Simulation summary

1. amorphous oxide of Ga and Zn in the atomic ratio 1:1, Zn atom (bonded to 3 O; to 4 O without the defect; 2.49 Å from the defect) at interstitial H (charge -1; as a hydroxyl; nearest metals Zn at 2.3 Å, Zn at 2.5 Å, Zn at 2.6 Å, Zn at 2.6 Å and Ga at 2.8 Å): r2SCAN meta-GGA (remark: such values missed their lab check; a learned potential made the glass; metals trap two of the electrons) electric quadrupole interaction constant C_Q(⁶⁷Zn) -24.0 MHz, ηQ 0.66
2. amorphous oxide of Ga and Zn in the atomic ratio 1:5, Zn atom (bonded to 5 O; 3.70 Å from the defect) at interstitial H (charge -1; as a hydroxyl; nearest metals Zn at 2.5 Å, Zn at 2.5 Å, Zn at 2.6 Å, Zn at 2.6 Å and Zn at 2.9 Å): r2SCAN meta-GGA (remark: such values missed their lab check; a learned potential made the glass; it may ionize in a larger cell; metals trap two of the electrons, and in HSE06 such forms are almost never as stable as charge +1; includes a lasting rearrangement of the glass) electric quadrupole interaction constant C_Q(⁶⁷Zn) -35.4 MHz, ηQ 0.52
3. amorphous oxide of In and Zn in the atomic ratio 1:5, Zn atom (bonded to 4 O; 3.56 Å from the defect) at interstitial H (charge -1; as a hydroxyl; nearest metals Zn at 2.4 Å, Zn at 2.4 Å, Zn at 2.6 Å, Zn at 2.8 Å and In at 2.9 Å): r2SCAN meta-GGA (remark: such values missed their lab check; a learned potential made the glass; it may ionize in a larger cell; metals trap two of the electrons, and in HSE06 such forms are almost never as stable as charge +1) electric quadrupole interaction constant C_Q(⁶⁷Zn) 19.0 MHz, ηQ 0.83
4. amorphous oxide of In and Zn in the atomic ratio 1:3, Zn atom (bonded to 4 O at 1.97 to 2.14 Å), pristine structure from quench run 6: HSE06 on r²SCAN geometries (remark: such values missed their lab check; a learned potential made the glass) electric quadrupole interaction constant C_Q(⁶⁷Zn) 18.7 MHz